First-principles data

orthorhombic WOSCl2 (space group Imm2); HSE06; calculated band gap 2.86 eV
alpha-Hg3S2Cl2; HSE06; calculated band gap 3.14 eV [lab value: band gap = 2.56 eV (indirect)]